Simulation summary

Crystal & Space group & Case & Functional & Result \\
\hline
Sr4OI6 & P63mc & - & HSE06 & ε$_{inf}$ 3.88; refraction index 1.97; birefringence δ 0.001; sub-bandgap reflectance 0.107; clamped-ion polarisability 44.7 Å³ per formula unit \\
Al1 Gd3 Mn1 S7 & No. 173 & - & r2SCAN & phonon contribution to the Helmholtz free energy (T = 50 K) 37 meV/atom; phonon contribution to the Helmholtz free energy (T = 100 K) 34 meV/atom; phonon contribution to the Helmholtz free energy (T = 200 K) 17 meV/atom; phonon contribution to the Helmholtz free energy (T = 298 K) -9 meV/atom; phonon contribution to the Helmholtz free energy (T = 600 K) -133 meV/atom; phonon contribution to the Helmholtz free energy (T = 1000 K) -357 meV/atom \\
Ca$_{2}$MgMoN$_{4}$ & Pmn2$_{1}$ & n-type carriers & r2SCAN with spin–orbit coupling & maximum PF/τ at 300 K 9.7 ×10¹⁰ W/(m K² s); maximum PF/τ at 600 K 21 ×10¹⁰ W/(m K² s); maximum PF/τ at 900 K 29 ×10¹⁰ W/(m K² s) \\
Ba$_{5}$OSe$_{4}$ & I4 & - & r2SCAN+rVV10 & average Ba vibrational frequency ω$_{av}$ 85 cm^-1; average O vibrational frequency ω$_{av}$ 191 cm^-1; average Se vibrational frequency ω$_{av}$ 113 cm^-1 \\
CuGaTeSe & I212121 & - & HSE06 with spin–orbit coupling & undoped conductivity σ along lattice vector a divided by scattering time τ at 600 K 7e-05 ×10¹⁸ per Ω m s; undoped conductivity σ along lattice vector a divided by scattering time τ at 900 K 0.0047 ×10¹⁸ per Ω m s; undoped electrical conductivity over relaxation time along the b axis at 600 K 6.5e-05 ×10¹⁸ per Ω m s; undoped electrical conductivity over relaxation time along the b axis at 900 K 0.0044 ×10¹⁸ per Ω m s; c-axis electrical conductivity per relaxation time σ/τ of the undoped material at 600 K 6.8e-05 ×10¹⁸ per Ω m s; c-axis electrical conductivity per relaxation time σ/τ of the undoped material at 900 K 0.0045 ×10¹⁸ per Ω m s \\
LaBi3S6 & P21/m & at 300 K & r2SCAN+rVV10 & a-axis lattice thermal conductivity 1.1 W/(m K); κ$_{L}$ along b 2.5 W/(m K); κ$_{ph}$ ∥ c 0.83 W/(m K) \\
Cs$_{2}$HfI$_{6}$ & Fm$\bar{3}$m & - & HSE06 & ε$_{inf}$ 3.92; refraction index 1.98; birefringence δ 0.000; sub-bandgap reflectance 0.108; clamped-ion polarisability 45.7 Å³ per formula unit \\
YNiSb & F$\bar{4}$3m & - & r2SCAN & specific isochoric heat capacity c$_{v}$ at T = 298 K 0.265 J/(g K) \\